tetragonal Lu2RuCu3Si4 in P-4m2 by r2SCAN meta-GGA -> bulk modulus B0 140 GPa
cubic TaRuSb in F-43m by r2SCAN meta-GGA -> bulk modulus B0 192 GPa
monoclinic Ta2NbTe6 in C2/m by r2SCAN+rVV10 -> bulk modulus B0 40 GPa
hexagonal NbCrSi in P-62m by GGA-PBEsol -> bulk modulus B0 227 GPa
KCuHfS3 in Cmcm by r2SCAN+rVV10 -> bulk modulus B0 49 GPa
B2 PtAl in Pm-3m by r2SCAN meta-GGA -> bulk modulus B0 205 GPa
hexagonal chromium titanium aluminum carbide in P63/mmc by r2SCAN meta-GGA -> bulk modulus B0 167 GPa
orthorhombic Ca2AlTiO5 in Ima2 by r2SCAN meta-GGA -> bulk modulus B0 145 GPa
MgCu2 in P63/mmc by r2SCAN meta-GGA -> bulk modulus B0 103 GPa; vs lab value: MgCu2 (Fd-3m): bulk modulus 89.4 GPa (Voigt average from measured stiffnesses)
trigonal Sc3Bi2Se in P-3m1 by r2SCAN meta-GGA -> bulk modulus B0 70 GPa
hexagonal Mo2CdC in P63/mmc by r2SCAN meta-GGA -> bulk modulus B0 171 GPa
In5Se8 in F-43m by r2SCAN meta-GGA -> bulk modulus B0 44 GPa
tetragonal HgCd4Te5 in I-4 by r2SCAN+rVV10 -> bulk modulus B0 43 GPa
orthorhombic Ca14CuHgO16 in Pmmm by r2SCAN+U -> bulk modulus B0 115 GPa
tetragonal Mg2Ga5 in I4/mmm by r2SCAN meta-GGA -> bulk modulus B0 63 GPa
hexagonal La3CuSnSe7 in P63 by r2SCAN+rVV10 -> bulk modulus B0 55 GPa